First-principles data

[HSE] bixbyite In2O3 (Ia-3), interstitial F, spin state with total moment 1 μB for defect charge 0 and 0 μB for defect charge -1 (remark: such values missed their lab check): relaxation energy (charge -1, from the geometry of charge 0) = 1.71 eV
[DD-r2SCAN] α-quartz SiO2 (P3221), C on O's site next to P on Si's site, net spin 2 μB at charge +1 and 1 μB at charge 0 (remark: such values missed their lab check): relaxation energy (charge +1, from the geometry of charge 0) = 1.38 eV, Huang Rhys factor (charge +1, from the geometry of charge 0) = 22, effective phonon energy (charge +1, along the +1/0 configuration coordinate) = 53 meV, relaxation energy (charge 0, from the geometry of charge +1) = 1.41 eV, Huang Rhys factor (charge 0, from the geometry of charge +1) = 22, effective phonon energy (charge 0, along the +1/0 configuration coordinate) = 55 meV